Computed values

crystal & space group & theory & remark & enthalpy of mixing ΔH_mix from the I4/mmm end members TiCo2Al2 and TaCo2Al2 [meV/atom] \\
\hline
TaTiCo4Al4 & #65 & rev-vdW-DF2 & doubtful: it includes the strain energy of another functional's geometry & -6.520 \\